gas-phase ion-pair formation e⁻ + RhCp(CO)(py) → Rh(CO)(py)⁺ + Cp⁻ + e⁻, py: pyridine
functional: PBE0-D3(BJ)//ωB97X-D3(BJ)
remark: not checked against measurements; a ground state's spin is unsure
thermochemical threshold Eth(0 K): 7.71 eV